Calculations on Ba₃Au₂Zn₂P₄ (space group P3̄m1, no. 164) with DFT-PBEsol yield a volume of 23.7 Å³ per atom.
With DSH, we obtain for Ba₂PbO₂S₂ (space group P2₁/m, no. 11) a computed band gap of 2.88 eV.
Calculations on AgHg₂InS₄ (space group Cm, no. 8) with PET-MAD-S 1.6 (machine-learned potential) (remark: without LO-TO splitting) yield a top optical phonon of 310 cm⁻¹.
Calculations on BaSrTi2O6 (space group P4/mmm) (+1.6% biaxial strain in the (001) plane, other dimensions held) with hybrid DFT (HSE06) yield a computed band gap of 3.14 eV. Experiment gives Ba0.5Sr0.5TiO3 (alloy, Pm-3m) an optical gap of 3.05 eV (film, spin-coated at 5500 rpm on Si, annealed at 850 C, Tauc plot from reflectance).
Calculations on TiMo₃S₂Se₄Te₂ (space group P3m1, no. 156) with PET-OMat-S (machine-learned potential) (remark: doubtful: it includes the strain energy of another functional's geometry) yield an energy of formation of -0.64 eV per atom.
Calculations on Ti₃Te₄ (space group C2/m, no. 12) with DFT-PBEsol yield an energy of formation of -0.77 eV per atom.
Calculations on Ba4Zn2PNAs2 (space group Pm) (-1.5% biaxial strain in the (001) plane) with r2SCAN50 yield a computed smallest direct gap of 3.292 eV.
Calculations on Pd₆AuCu₂Sn₃ (space group Pmmm, no. 47) with SevenNet-0 (machine-learned potential) yield a bulk modulus of 132 GPa.